DFT results

Formula; Symmetry; System; Theory; Remark; Result
CdF6Hf; P4/mmm; P4/mmm chemical order, 33% hetero-pairs; AM05; doubtful: it includes the strain energy of another functional's geometry; relative energy vs. Fm-3m ordering 232.9 meV atom⁻¹
Ag3Ta5; C2/m; -; DFT (PBEsol); -; volume 17.3 Å^3/atom